Calculated properties

[r2SCAN, for one domain at 0 K] SiO₂ (#33): magnitude of d33 along [001] = 2.8 pC/N
[r2SCAN+U+rVV10, for one domain at 0 K] CsKFe₂Si₂O₈ (#4): magnitude of d33 along [001] = 0.0 pC/N
[r2SCAN, for one domain at 0 K] MgAl₂GeN₄ (#31): magnitude of d33 along [001] = 5.1 pC/N
[r2SCAN, for one domain at 0 K] Zn₄SiO₆ (#4): magnitude of d33 along [001] = 9.8 pC/N